Simulation summary

Task: estimate the r²SCAN result for NbCoSi (Pnma, orthorhombic).
Answer: volume 13 Å³ per atom

Q: What does r²SCAN give for MgCr4VS8 (P2/m)?
A: The largest atomic moment is 2.68 μB, the magnetisation is 0.00 T and the lead of parallel spins over the best other order is -89.5 meV per magnetic atom.

Task: estimate the r2SCAN+rVV10 result for AuTlAs (P2$_{1}$/c, monoclinic).
Answer: density 10.91 g/cm³, cohesive energy 3.14 eV/atom and states at Fermi level 0.096 per eV per atom

Q: What does r²SCAN give for PbGe$_{2}$O$_{6}$ (P-31m, trigonal)?
A: The density is 7.67 g/cm³, the energy above competing phases is 5 meV/atom and the cohesive energy is 4.61 eV/atom.